{"compound": "hexagonal AlSc6As2", "space_group": "P-62m", "method": "r²SCAN", "average interband contribution to Im(ε) in the 800–2500 nm range": 21}
{"compound": "orthorhombic PtIrHf", "space_group": "Cmcm", "system": "193Ir Mössbauer resonance", "method": "r²SCAN", "δIS (Ir, rel. to Ir metal) [mm/s]": 0.19}
{"compound": "tetragonal Ni9Mn2Sb", "space_group": "P4/mmm", "method": "r²SCAN", "Mn–Ni nearest-neighbor distance [angstrom]": 2.49, "Ni–Ni nearest-neighbor distance [angstrom]": 2.49, "Ni–Sb nearest-neighbor distance [angstrom]": 2.55}
{"compound": "rhombohedral TlNaB2Br8", "space_group": "R-3", "method": "r²SCAN+rVV10", "electron effective mass in the ab plane [m_e]": 1.2, "electron mass parallel to the c-axis [m_e]": 4.0}